First-principles data

La$_4$TiN$_5$ [I4] by DFT (r2SCAN) => bare intraband plasma frequency ħω_p 2.64 eV, minimum unscreened plasma energy over polarizations 2.42 eV, energy of the lowest plasmon mode 1.15 eV, extent of the optically clear region above the plasmon energy 0.64 eV, solar absorptivity of the opaque material 71 %, visible light transmittance of a 10 nm film 66 %
LaAgZn$_3$ [Cmcm] by DFT (r2SCAN) => ΔE$_f$ -0.32 eV atom⁻¹
RhPdAl [I4mm] by DFT (r2SCAN) => average Bader volume per Rh atom 18.8 Å3, average Bader volume per Pd atom 18.0 Å3, average Bader volume per Al atom 5.0 Å3
MgZn$_3$ [R-3m] by DFT (r2SCAN) => Drude plasma energy ħΩ_p 6.00 eV, root-mean-square Fermi velocity 9.35 ×10⁵ m/s, product of resistivity and mean free path 14.1 ×10⁻¹⁶ Ω m², minimum plasma energy ħω_p 5.87 eV, maximum Drude plasma frequency 6.24 eV, product of resistivity and electron mean free path along the most favourable axis 13.5 ×10⁻¹⁶ Ω m²
monoclinic Tl₂Y₂US₆ [C2/m] by r2SCAN+rVV10 => electron effective mass for density of states calculations 5.2 m0, effective DOS N$_c$ (T = 300 K) 3e+20 cm⁻³, energy offset of the next same-spin conduction band 0.19 eV, hole effective mass 31 m0, m$_{dh}$* 15 m0, VB effective density of states at room temperature 1.5e+21 cm⁻³
ScMn$_4$Ge$_6$ [I-42m] by DFT (r2SCAN) => ρλ product along the least favorable axis 87.4 ×10⁻¹⁶ Ω m²
Ac(OH)$_2$I [P2$_1$/m] by hybrid DFT (HSE06) => calculated minimum direct energy gap 4.75 eV, calculated band gap in the presence of spin-orbit coupling 4.41 eV, calculated E$_g$^dir (with SOC) 4.41 eV
LiCaSn [P-6m2] by DFT (r2SCAN) => CIELAB lightness L* 75, CIELAB a* (+ red, − green) -5, yellowness (b*) -5, CIELAB chroma 7